Calculated properties

At the DFT-r2SCAN level, Pb2ZrTiO6 (space group R3) shows an electron effective mass of 1.56 m_e.
According to DFT-r2SCAN, KInS₂ (space group R-3m) has an electron effective mass of 0.28 m_e.
At the DFT-r2SCAN level, ZnAl₂Se₄ (space group I-4) shows an electron effective mass of 0.23 m_e.
According to DFT-r2SCAN, CsAuO₂ (space group Cmcm) has an electron effective mass of 2.09 m_e.
At the r2SCAN+rVV10 level, LiScNiSn (space group F-43m) shows an electron effective mass of 1.00 m_e.
At the r2SCAN+rVV10 level, CuSi₂P₃ (space group Cmc2₁) shows an electron effective mass of 0.39 m_e.
According to r2SCAN+D4, IrTe₆Br₃ (space group R-3c) has an electron effective mass of 0.47 m_e.
According to DFT-r2SCAN, CaBiSbO₆ (space group P312) has an electron effective mass of 0.47 m_e.